Calculated properties

DFT-LDA run on hexagonal Sr2H3NO6 in P-62m (remark: doubtful: it includes the strain energy of another functional's geometry) finished: E_form = -1.9 eV atom⁻¹
PET-OMat-S (machine-learned potential) run on monoclinic TiPt2CoSi4 in Pm finished: E_form = -0.5 eV atom⁻¹
DFT (PBEsol) run on monoclinic Cd4HfSnO8 in P2/m finished: E_form = -1.8 eV atom⁻¹
PET-OMat-S (machine-learned potential) run on monoclinic Ga3AlAs4 in Cm, Cm ordered phase, 46% dissimilar pairs finished: E_form = -0.4 eV atom⁻¹
PET-MAD-S 1.6 (machine-learned potential) run on trigonal Ba2MgCl6 in P-3m1 finished: E_form = -2.6 eV atom⁻¹
DFT-LDA run on cubic ZrSiO4 (zirconium silicate) in F-43m finished: E_form = -3.2 eV atom⁻¹; vs observed: ZrSiO4 (zircon, I41/amd): formation enthalpy = -2023.8 kJ/mol (298 K)
DFT (PBEsol) run on HfSe2 in Fm-3m finished: E_form = -1.0 eV atom⁻¹
DFT-LDA run on hexagonal Ti3Co3Ge2Si in P-6 (remark: doubtful: it includes the strain energy of another functional's geometry) finished: E_form = -0.8 eV atom⁻¹
PET-OMat-S (machine-learned potential) run on V5CN4 in I4/m finished: E_form = -0.9 eV atom⁻¹
r2SCAN meta-GGA run on monoclinic Y3Sc2BN6 in Cm finished: E_form = -1.6 eV atom⁻¹
r2SCAN meta-GGA run on MoTaS2Se2 in P-6m2 (remark: doubtful: it includes the strain energy of another functional's geometry) finished: E_form = -1.0 eV atom⁻¹
PET-OMAD-S (machine-learned potential) run on MgZnTe2 in R3m finished: E_form = -0.6 eV atom⁻¹
DFT (PBEsol) run on tetragonal KScHf2O6 in P4/mmm finished: E_form = -3.1 eV atom⁻¹
SevenNet-l3i5 (machine-learned potential) run on tetragonal Sr4Bi2O in I4/mmm finished: E_form = -1.5 eV atom⁻¹
SevenNet-l3i5 (machine-learned potential) run on CoTl3 in P42/mnm finished: E_form = 0.3 eV atom⁻¹
r2SCAN meta-GGA run on monoclinic HfGeSi4N8 in Pm finished: E_form = -1.1 eV atom⁻¹
DFT (PBE) run on InGaAlAs3 in P3m1 finished: E_form = -0.3 eV atom⁻¹
DFT (PBE) run on hexagonal LaAg3Si2 in P6/mmm (remark: doubtful: it includes the strain energy of another functional's geometry) finished: E_form = -0.1 eV atom⁻¹
PBE+U run on orthorhombic CsAlCrO4 in Imm2 finished: E_form = -2.5 eV atom⁻¹
PET-OMAD-S (machine-learned potential) run on rhombohedral CsRbClI in R3m finished: E_form = -1.8 eV atom⁻¹
MACE-MPA-0+D3(BJ) (machine-learned potential) run on In2GeSiO7 in Cm finished: E_form = -2.2 eV atom⁻¹
PET-OMAD-S (machine-learned potential) run on orthorhombic HfTi3Si8 in Amm2 finished: E_form = -0.7 eV atom⁻¹
WC run on Li2BiNbO6 in R3 finished: E_form = -1.9 eV atom⁻¹
PBE+D3(BJ) run on orthorhombic CuO2 (copper peroxide) in Cmcm finished: E_form = 0.0 eV atom⁻¹